{"compound": "PrSbTe", "space_group": "No. 129", "method": "DFT-r2SCAN", "remark": "4f moments left out", "net magnetic moment μ [μB/atom]": 0.00}
{"compound": "LiO4ScZr", "space_group": "No. 13", "method": "DFT-r2SCAN", "net magnetic moment μ [μB/atom]": 0.00}
{"compound": "KMn4Sb3", "space_group": "No. 123", "method": "r2SCAN+rVV10", "net magnetic moment μ [μB/atom]": 0.00}
{"compound": "Cl3Nb3Se2Te", "space_group": "No. 8", "method": "r2SCAN+rVV10", "net magnetic moment μ [μB/atom]": 0.00}
{"compound": "Cl3H4NNi", "space_group": "No. 173", "method": "DFT-r2SCAN", "net magnetic moment μ [μB/atom]": 0.00}
{"compound": "disodium chromate", "space_group": "No. 63", "method": "r2SCAN+rVV10", "net magnetic moment μ [μB/atom]": 0.00}
{"compound": "ordered YSb0.5As0.5", "space_group": "No. 194", "method": "r2SCAN+rVV10", "net magnetic moment μ [μB/atom]": 0.00}
{"compound": "MnFe3B2", "space_group": "Fmm2", "method": "DFT-r2SCAN", "net magnetic moment μ [μB/atom]": 1.61}
{"compound": "GeMnOsV", "space_group": "No. 216", "method": "DFT-r2SCAN", "net magnetic moment μ [μB/atom]": 0.11}
{"compound": "NaLa2Ir", "space_group": "Fm-3m", "method": "DFT-r2SCAN", "net magnetic moment μ [μB/atom]": 0.00}
{"compound": "Pd2PtAg", "space_group": "R-3m", "method": "DFT-r2SCAN", "net magnetic moment μ [μB/atom]": 0.00}
{"compound": "C2NCl5", "space_group": "P21/m", "method": "r2SCAN+D4", "net magnetic moment μ [μB/atom]": 0.00}